CrTeS [P3m1]
functional: r2SCAN+rVV10
layer thickness z_max − z_min from atomic coordinates: 3.14 angstrom
layer strain upon isolation from the bulk: -0.8 %
bulk layer spacing d: 6.32 angstrom
shortest interlayer contact: 3.80 angstrom

corundum Al2O3, interstitial Ru (Ru_i) diffusion, q = +2
functional: HSE06
remark: At the highest saddle the closed shell isn't the lowest electronic state; this method missed its lab check
diffusion barrier along [0 0 1]: 4.65 eV

CoBO3 [R-3c], N on the O site (NO)
functional: r2SCAN with HSE06 band edges
E_ZPL (hole capture, initial charge -1): 2.76 eV
relaxation energy E_rel (hole capture, initial charge -1): 0.24 eV
average phonon energy for hole capture in charge state -1: 122 meV
lower limit of the Huang-Rhys parameter for hole capture at q = -1: 1.9
classical barrier height Eb for nonradiative h⁺ capture at q = -1: 6.74 eV
emission peak energy for radiative hole capture in charge state -1: 2.53 eV

Si, substitutional In atom complexed with a Si interstitial (In_Si–Si_i)
functional: r²SCAN
pairing energy (isolated defects minus complex) for In_Si^{-1} + Si_i^{+2} -> (In_Si–Si_i)^{+1}: 1.30 eV
pairing energy (isolated defects minus complex) for In_Si^{-1} + Si_i^{+1} -> (In_Si–Si_i)^{0}: 0.92 eV